A (21-30)-oriented surface of NiAs-type PtSn (space group P63/mmc, no. 194) was studied in RPBE, where its γ_surf equals 0.8 J/m².